compound  space group  system  functional  result  experiment
inverse spinel MgGa2O4  P4122  temperature: 300  DFT (r2SCAN)  largest principal value of the r2SCAN BTE lattice thermal conductivity tensor at 300 K 29.65 W m-1 K-1; isotope-pure κ_ph at T = 300 K, averaged over directions (BTE, r2SCAN) 28.45 W m-1 K-1; r2SCAN BTE 4ph share of heat-carrying phonon scattering at T = 300 K 2.4 %; thermal-conductivity-weighted median phonon mean free path at 300 K from r2SCAN BTE calculations 248.6 nm; κ_lat along the a axis at 300 K from the phonon Boltzmann equation in r2SCAN 27.33 W m-1 K-1; lattice thermal cond. κ_latt ∥ b (T = 300 K, r2SCAN, Boltzmann eq.) 27.33 W m-1 K-1  MgGa2O4 (spinel, Fd-3m): thermal conductivity = 16.26 W/(m K) (single crystal, 298 K)
MgPtO3  C2/m  -  DFT (r2SCAN)  largest principal value of the r2SCAN BTE lattice thermal conductivity tensor at 300 K 13.80 W m-1 K-1  -
LiScS2  P3m1  temperature: 300, grain: 20  r2SCAN+rVV10  largest principal value of the r2SCAN BTE lattice thermal conductivity tensor at 300 K 15.63 W m-1 K-1; isotope-pure κ_ph at T = 300 K, averaged over directions (BTE, r2SCAN) 12.67 W m-1 K-1; r2SCAN BTE 4ph share of heat-carrying phonon scattering at T = 300 K 9.4 %; thermal-conductivity-weighted median phonon mean free path at 300 K from r2SCAN BTE calculations 36.8 nm; κ_lat along the a axis at 300 K from the phonon Boltzmann equation in r2SCAN 15.63 W m-1 K-1; lattice thermal cond. κ_latt ∥ b (T = 300 K, r2SCAN, Boltzmann eq.) 15.63 W m-1 K-1  -
RbTlZn3O4  C2  temperature: 300  DFT (r2SCAN)  largest principal value of the r2SCAN BTE lattice thermal conductivity tensor at 300 K 1.68 W m-1 K-1; isotope-pure κ_ph at T = 300 K, averaged over directions (BTE, r2SCAN) 1.31 W m-1 K-1; r2SCAN BTE 4ph share of heat-carrying phonon scattering at T = 300 K 9.9 %; thermal-conductivity-weighted median phonon mean free path at 300 K from r2SCAN BTE calculations 19.1 nm; κ_lat along the a axis at 300 K from the phonon Boltzmann equation in r2SCAN 1.15 W m-1 K-1; lattice thermal cond. κ_latt ∥ b (T = 300 K, r2SCAN, Boltzmann eq.) 1.09 W m-1 K-1  -
Cs5SnP3  P21/c  temperature: 300  DFT (r2SCAN)  largest principal value of the r2SCAN BTE lattice thermal conductivity tensor at 300 K 0.23 W m-1 K-1; isotope-pure κ_ph at T = 300 K, averaged over directions (BTE, r2SCAN) 0.22 W m-1 K-1; r2SCAN BTE 4ph share of heat-carrying phonon scattering at T = 300 K 16.0 %; thermal-conductivity-weighted median phonon mean free path at 300 K from r2SCAN BTE calculations 2.4 nm; κ_lat along the a axis at 300 K from the phonon Boltzmann equation in r2SCAN 0.21 W m-1 K-1; lattice thermal cond. κ_latt ∥ b (T = 300 K, r2SCAN, Boltzmann eq.) 0.23 W m-1 K-1  -
CsMgH3  Pmmn  temperature: 300  DFT (r2SCAN)  largest principal value of the r2SCAN BTE lattice thermal conductivity tensor at 300 K 2.96 W m-1 K-1; isotope-pure κ_ph at T = 300 K, averaged over directions (BTE, r2SCAN) 2.45 W m-1 K-1; r2SCAN BTE 4ph share of heat-carrying phonon scattering at T = 300 K 12.0 %; thermal-conductivity-weighted median phonon mean free path at 300 K from r2SCAN BTE calculations 50.5 nm; κ_lat along the a axis at 300 K from the phonon Boltzmann equation in r2SCAN 2.25 W m-1 K-1; lattice thermal cond. κ_latt ∥ b (T = 300 K, r2SCAN, Boltzmann eq.) 2.96 W m-1 K-1  -
LiBeP  P63mc  temperature: 300, grain: 20  r2SCAN+rVV10  largest principal value of the r2SCAN BTE lattice thermal conductivity tensor at 300 K 12.41 W m-1 K-1; isotope-pure κ_ph at T = 300 K, averaged over directions (BTE, r2SCAN) 12.46 W m-1 K-1; r2SCAN BTE 4ph share of heat-carrying phonon scattering at T = 300 K 7.4 %; thermal-conductivity-weighted median phonon mean free path at 300 K from r2SCAN BTE calculations 20.7 nm; κ_lat along the a axis at 300 K from the phonon Boltzmann equation in r2SCAN 12.41 W m-1 K-1; lattice thermal cond. κ_latt ∥ b (T = 300 K, r2SCAN, Boltzmann eq.) 12.41 W m-1 K-1  -
Zn2PtO4  P2/c  -  DFT (r2SCAN)  largest principal value of the r2SCAN BTE lattice thermal conductivity tensor at 300 K 21.09 W m-1 K-1  -
CaSn4Te5  I4/m  temperature: 300  r2SCAN+rVV10  largest principal value of the r2SCAN BTE lattice thermal conductivity tensor at 300 K 1.78 W m-1 K-1; isotope-pure κ_ph at T = 300 K, averaged over directions (BTE, r2SCAN) 1.38 W m-1 K-1; r2SCAN BTE 4ph share of heat-carrying phonon scattering at T = 300 K 28.3 %; thermal-conductivity-weighted median phonon mean free path at 300 K from r2SCAN BTE calculations 3.9 nm; κ_lat along the a axis at 300 K from the phonon Boltzmann equation in r2SCAN 1.17 W m-1 K-1; lattice thermal cond. κ_latt ∥ b (T = 300 K, r2SCAN, Boltzmann eq.) 1.17 W m-1 K-1  -
Pb3Sb4O9  R3  temperature: 300  DFT (r2SCAN)  largest principal value of the r2SCAN BTE lattice thermal conductivity tensor at 300 K 0.64 W m-1 K-1; isotope-pure κ_ph at T = 300 K, averaged over directions (BTE, r2SCAN) 0.63 W m-1 K-1; r2SCAN BTE 4ph share of heat-carrying phonon scattering at T = 300 K 22.3 %; thermal-conductivity-weighted median phonon mean free path at 300 K from r2SCAN BTE calculations 7.6 nm; κ_lat along the a axis at 300 K from the phonon Boltzmann equation in r2SCAN 0.64 W m-1 K-1; lattice thermal cond. κ_latt ∥ b (T = 300 K, r2SCAN, Boltzmann eq.) 0.64 W m-1 K-1  -
Rb2K3TlCd2Ga2Se8  P21  temperature: 300  DFT (r2SCAN)  largest principal value of the r2SCAN BTE lattice thermal conductivity tensor at 300 K 0.37 W m-1 K-1; isotope-pure κ_ph at T = 300 K, averaged over directions (BTE, r2SCAN) 0.27 W m-1 K-1; r2SCAN BTE 4ph share of heat-carrying phonon scattering at T = 300 K 19.5 %; thermal-conductivity-weighted median phonon mean free path at 300 K from r2SCAN BTE calculations 7.5 nm; κ_lat along the a axis at 300 K from the phonon Boltzmann equation in r2SCAN 0.22 W m-1 K-1; lattice thermal cond. κ_latt ∥ b (T = 300 K, r2SCAN, Boltzmann eq.) 0.37 W m-1 K-1  -
Li3Sr2NbP4  P-3m1  temperature: 300  DFT (r2SCAN)  largest principal value of the r2SCAN BTE lattice thermal conductivity tensor at 300 K 4.11 W m-1 K-1; isotope-pure κ_ph at T = 300 K, averaged over directions (BTE, r2SCAN) 3.49 W m-1 K-1; r2SCAN BTE 4ph share of heat-carrying phonon scattering at T = 300 K 5.2 %; thermal-conductivity-weighted median phonon mean free path at 300 K from r2SCAN BTE calculations 55.6 nm; κ_lat along the a axis at 300 K from the phonon Boltzmann equation in r2SCAN 3.15 W m-1 K-1; lattice thermal cond. κ_latt ∥ b (T = 300 K, r2SCAN, Boltzmann eq.) 3.15 W m-1 K-1  -